PBEsol gives PbSrTa2O6 (P4/mmm) (+1.5% (110) biaxial strain) a near-Fermi-level density of states (DOS, window half-width ≈ 0.2 eV) of 0.363 states/eV per atom, an energy relative to the unstrained structure of 4.564 meV/atom and an avg. in-plane stress (+ = tension) of 3.587 GPa.
PBEsol gives HfZrN2 (P4/mmm) a near-Fermi-level density of states (DOS, window half-width ≈ 0.2 eV) of 0.308 states/eV per atom and an average v_F of 10.13 10⁵ m/s.
PBEsol predicts that PtSi (Fm-3m) has a near-Fermi-level density of states (DOS, window half-width ≈ 0.2 eV) of 0.417 states/eV per atom, an average v_F of 9.303 10⁵ m/s and a total energy with respect to the Pnma structure of 376.9 meV/atom.
TPSS gives Zr2CoCu (Pm) a near-Fermi-level density of states (DOS, window half-width ≈ 0.2 eV) of 0.923 states/eV per atom and an average v_F of 2.243 10⁵ m/s.
PBE predicts that C49 TiGe2 has a near-Fermi-level density of states (DOS, window half-width ≈ 0.2 eV) of 0.343 states/eV per atom and a total energy with respect to the Fddd structure of 10.66 meV/atom.
PBE predicts that SnSi3 (Pmma) (+3% uniaxial strain along [010]) (remark: doubtful: the k-mesh, or the interpolation on it, may be too coarse) has a near-Fermi-level density of states (DOS, window half-width ≈ 0.2 eV) of 0.173 states/eV per atom.
PBE+D3(BJ) gives rutile WO2 (P4_2/mnm) a near-Fermi-level density of states (DOS, window half-width ≈ 0.2 eV) of 0.294 states/eV per atom, a Voigt–Reuss–Hill shear modulus of 151.6 GPa, an isotropic Young's modulus in the Voigt–Reuss–Hill (VRH) scheme of 389.0 GPa and a total energy with respect to the P63/mmc structure of 36.74 meV/atom.
PBEsol predicts that a sheet of MoReSe4 (-1.6% uniaxial strain in its plane, at right angles to a shortest lattice vector) has a near-Fermi-level density of states (DOS, window half-width ≈ 0.2 eV) of 0.485 states/eV per atom.